DFT results

## Cd3InCr8S16 in R3m
DFT-r2SCAN results
formation enthalpy: -0.99 eV/atom

## NaAc2TaO6 in P21/c
DFT-r2SCAN results
formation enthalpy: -3.34 eV/atom

## Sr2HfTiO6 in Fm-3m
DFT-r2SCAN results
formation enthalpy: -3.53 eV/atom

## Ba3LaAu4 in Pm
DFT-r2SCAN results
formation enthalpy: -0.79 eV/atom

## La2Fe2Si2C in C2/m
DFT-r2SCAN results
formation enthalpy: -0.51 eV/atom

## Mg30ZnVO32 in P4/mmm
r2SCAN+U results
formation enthalpy: -2.97 eV/atom

## Fe5Si2B in I4/mcm
DFT-r2SCAN results
formation enthalpy: -0.22 eV/atom

## Ag3PdBr6Cl2 in C2/m
r2SCAN+rVV10 results
formation enthalpy: -0.41 eV/atom

## CoPdPt2 in R3m
DFT-r2SCAN results
formation enthalpy: -0.09 eV/atom

## Mg3O(OH)4 in P-3m1
r2SCAN+rVV10 results
formation enthalpy: -2.08 eV/atom

## C14H34CuN4O18S2 in P-1
r2SCAN+rVV10 results
formation enthalpy: -0.70 eV/atom

## BaCaCu2P2 in P-3m1
DFT-r2SCAN results
formation enthalpy: -0.94 eV/atom

## LuPdCuCd in F-43m
DFT-r2SCAN results
formation enthalpy: -0.46 eV/atom

## Pr6N3S4Cl in Pnma
DFT-r2SCAN results
formation enthalpy: -2.06 eV/atom

## Pd6SnTe2 in I4mm
DFT-r2SCAN results
formation enthalpy: -0.43 eV/atom

## Mg5CuGa4 in P4/mmm
DFT-r2SCAN results
formation enthalpy: -0.11 eV/atom

## Zn3TeO6 in C2/c
DFT-r2SCAN results
formation enthalpy: -1.47 eV/atom

## MgAlF5 in C2/c
DFT-r2SCAN results
formation enthalpy: -3.82 eV/atom

## BaRh3Cu2 in P6/mmm
DFT-r2SCAN results
formation enthalpy: -0.05 eV/atom

## AgZnIn4 in P4/mmm
DFT-r2SCAN results
formation enthalpy: -0.04 eV/atom

## La4CuAu2Sb8 in I-42m
r2SCAN+rVV10 results
formation enthalpy: -0.90 eV/atom

## Zr2CoAl3 in P63/mmc
DFT-r2SCAN results
formation enthalpy: -0.56 eV/atom

## CuTiSnS4 in Imma
DFT-r2SCAN results
formation enthalpy: -0.89 eV/atom

## SnSbO4 in Cmmm
DFT-r2SCAN results
formation enthalpy: -1.57 eV/atom

## Y4As3Se in I4/mmm
DFT-r2SCAN results
formation enthalpy: -1.93 eV/atom

## Sc12Ni6P in Im-3
DFT-r2SCAN results
formation enthalpy: -0.43 eV/atom

## TiV4 in P42/mnm
DFT-r2SCAN results
formation enthalpy: 0.09 eV/atom

## Sr2AgAu7 in P-4m2
DFT-r2SCAN results
formation enthalpy: -0.48 eV/atom

## AgAl2O2(AsO4) in C2/c
DFT-r2SCAN results
formation enthalpy: -2.11 eV/atom

## Li2TaSbO6 in R3
DFT-r2SCAN results
formation enthalpy: -2.39 eV/atom

## Ni7Si2P5 in Pbcn
DFT-r2SCAN results
formation enthalpy: -0.43 eV/atom

## Rh2FeSi in Cmcm
DFT-r2SCAN results
formation enthalpy: -0.53 eV/atom